{"formula": "Co2AlGe", "sg": "P4/mmm", "xc": "PBEsol+DMFT", "largest persistent d-electron local moment in the paramagnet [μ_B]": 0.327, "max. instantaneous d moment [μ_B]": 1.345, "mass enhancement m*/m": 1.631}
{"formula": "trigonal MgBaAsH", "sg": "P3m1", "xc": "PBEsol", "remark": "doubtful: two programs disagree under PBEsol", "birefringence n_∥ − n_⊥ relative to the optic axis": -0.098}
{"formula": "cubic ZnPbRb2F6", "sg": "Fm-3m", "xc": "r²SCAN+rVV10", "effective mass of electrons [m₀]": 0.75}
{"formula": "8H-zinc sulfide", "sg": "P63mc", "observed": "band gap 3.83 eV (8H)", "xc": "evGW@r²SCAN", "calculated E_g^dir [eV]": 3.949}
{"formula": "trigonal In2AuCu2", "sg": "P3m1", "xc": "r²SCAN", "c-axis resistivity scaling figure of merit (ρ_0λ) [10⁻¹⁶ Ω m²]": 15.80}
{"formula": "tetragonal MnAuSb", "sg": "P4/nmm", "xc": "r²SCAN", "remark": "not the ground state; doubtful; without LO-TO splitting", "highest optical phonon frequency at Γ [cm⁻¹]": 168}
{"formula": "monoclinic Sc4SSeTe4", "sg": "Pm", "xc": "r²SCAN+D3(BJ)", "formation energy [eV atom⁻¹]": -1.60}
{"formula": "Li2ThSnSe4", "sg": "P2/m", "xc": "PBEsol", "frequency of the lowest Γ-point optical mode (negative values denote imaginary frequencies) [cm⁻¹]": 37.73}
{"formula": "tetragonal Ca2OTe", "sg": "P4/nmm", "xc": "r²SCAN", "frequency of the lowest Γ-point optical mode (negative values denote imaginary frequencies) [cm⁻¹]": 61.62}
{"formula": "orthorhombic Ga3In2P3Te3", "sg": "Pmm2", "xc": "LDA", "formation energy [eV atom⁻¹]": -0.30}
{"formula": "rhombohedral SnHf2Se6", "sg": "R-3", "xc": "r²SCAN+D3(BJ)+SOC", "calculated E_g^dir [eV]": 0.828}
{"formula": "triclinic Ga2MgSe3Te", "sg": "P1", "xc": "SevenNet-0+D3(BJ) (machine-learned potential)", "frequency of the lowest Γ-point optical mode (negative values denote imaginary frequencies) [cm⁻¹]": 69.49}
{"formula": "tetragonal Sr2AlNbO6 (strontium aluminum niobate)", "sg": "I4/m", "case": "+2.4% strain along [110], no Poisson relaxation", "xc": "BEEF-vdW", "remark": "doubtful", "ΔE vs. the undeformed cell [meV per atom]": 5.099, "longitudinal stress in uniaxial tension (+) or compression (−) [GPa]": 5.720}
{"formula": "AgCu", "sg": "R-3m", "xc": "HSE06", "elastic Debye temperature θ_D [K]": 251.7}
{"formula": "monoclinic InAlCaO4", "sg": "P21/m", "xc": "r²SCAN+D4", "remark": "doubtful", "harmonic average of the effective mass of holes over crystal directions [m₀]": 2.159}
{"formula": "hexagonal GaPd2Zr", "sg": "P63/mmc", "xc": "HSE06", "DOS within ~0.2 eV of E_F [states/eV per atom]": 0.493}